Simulation summary

formula	symmetry	system	functional	remark	result
(11-20)-oriented SnIn2Au2Pd3 surface	R3m	t_film = 4.4 Å	hybrid DFT (HSE06)	-	calculated bandgap 0.00 eV
TaNiP	Pnma	(100) surface, 12.1 Å film	mBEEF	doubtful: it includes the strain energy of another functional's geometry	E_surf 2.52 J/m^2
In2Ti2N	R-3m	neutral antisite In on the Ti sublattice, 35-atom supercell	DFT (r2SCAN)	-	density of states N(E) averaged over approximately EF ± 0.4 eV 0.429 states/eV per atom
Mn3Co4Ga	I4/mmm	-	DFT (PBEsol)	-	elastic stiffness constant C13 182.6 GPa; elastic stiffness constant C33 311.0 GPa; elastic stiffness constant C44 157.4 GPa; largest atomic spin magnetic moment 2.851 μ_B; Poisson's ratio from the Hill-averaged bulk and shear moduli 0.287; polycrystalline longitudinal sound velocity 6.567 km s⁻¹
Zn4Pd3Mg2	C2/m	-	PET-OMat-S (machine-learned potential)	-	volume 15.3 Å³/atom
ZnSc3N	Cmcm	-	DFT (PBEsol)	-	lowest optical-branch frequency at the BZ center (negative for an imaginary mode) 98.07 1/cm
Co3Ag	P-6m2	-	hybrid DFT (HSE06)	-	density of states N(E) averaged over approximately EF ± 0.2 eV 0.338 states/eV per atom; spin polarization around the Fermi energy -32.93 %; largest atomic spin magnetic moment 2.139 μ_B
(110)-oriented Au3RhHf2 surface	P4mm	t_film = 9.8 Å	HISS	-	density of states N(E) averaged over approximately EF ± 0.2 eV 0.315 states/eV per atom